## gaseous BCl2(NH2), name: aminodichloroborane
ωB97M-V//ωB97X-D3(BJ) results
energy change on structural relaxation of the cation after vertical ionization: -0.33 eV